First-principles data

With DFT-PBEsol, we obtain for La2PbS4 (I-42d) a computed band gap Eg of 2.1 eV.
Calculations on trigonal ordered GaSe0.75S0.25 (P3m1, no. 156) with hybrid DFT (HSE06) yield a computed band gap Eg of 1.9 eV.
Calculations on cubic ordered Al0.75In0.25P (P-43m, no. 215) with r2SCAN+D3(BJ) yield a computed band gap Eg of 2.0 eV.
With PBE0@PBE, we obtain for monoclinic Ga3PAs2 (Cm, no. 8) a computed band gap Eg of 2.1 eV.
When unstrained Mo2Hf (Laves) is measured, the band gap is 0 eV (a metal, no gap). With DFT (r2SCAN), we obtain for C15 Mo2Hf (+1% uniaxial strain along [110], other dimensions held) a computed band gap Eg of 0.0 eV.
Calculations on orthorhombic SnWSe4 (Pmn2_1, no. 31) (at 1 GPa) with rev-vdW-DF2 yield a computed band gap Eg of 0.0 eV.
With HSE06@PBE, we obtain for Cd2HgZn3Te6 (P3m1) (P3m1 order with 20% unlike pairs) a computed band gap Eg of 1.2 eV.
With hybrid DFT (HSE06), we obtain for orthorhombic ordered Sn0.25Si0.75O2 (Immm, no. 71) a computed band gap Eg of 5.0 eV.